Calculated properties

OH-terminated α-cristobalite SiO2(101) bearing 4.9 single Si–OH groups per square nanometer, surface O atom (bonded to H and Si, and to Hf of the adsorbate; donating an H bond to O; 0.1 Å below the adsorbate-free surface's top heavy atom) beside the adsorbed product of the step O-H* + HfBr4 → O-HfBr3* + HBr, coverage 0.61 per nm²
functional: HSE06 ΔSCF on r2SCAN+rVV10 geometries
remark: its lab check passed, but had no case like this; the product may have lower forms
O 1s core ionization energy (relative to the vacuum level of the surface with no adsorbate, calibrated using one experimental peak): 539.27 eV
XPS chemical shift of O 1s from the substrate component: 1.31 eV

rearranged hydroxyl-terminated (OH) hexagonal La2O3(0001) slab in which Br atoms replace 5.0 OH groups per nm², 1.20 nm² cell
functional: r2SCAN+rVV10
remark: a rebuilt layer, which a real surface needn't reach
number of severed backbonds in the slab cell: 1